DFT results

Formula; Symmetry; Case; Theory; Result
AgCuAl2O4; P-6m2; -3.6% biaxial strain in the (0001) plane; GGA-PBEsol; "energy difference ΔE with respect to the unstrained lattice 34.48 meV per atom; mean in-plane normal stress in the tension-positive convention -15.47 GPa"
cubic Hf3N4; I-43d; +1.5% uniaxial strain along [110]; PET-MAD-S 1.6 (machine-learned potential); "energy difference ΔE with respect to the unstrained lattice 1.410 meV per atom; uniaxial stress σ (positive in tension) 2.665 GPa"
Al3P2As; Imm2; +0.8% biaxial strain in the (001) plane; GGA-PBEsol; "energy difference ΔE with respect to the unstrained lattice 0.969 meV per atom; mean in-plane normal stress in the tension-positive convention 0.930 GPa"
ZnMg3Si2O8; Cm; +3% uniaxial strain along [001]; rigid-ion Morse (force field); "energy difference ΔE with respect to the unstrained lattice 5.869 meV per atom; uniaxial stress σ (positive in tension) 6.582 GPa"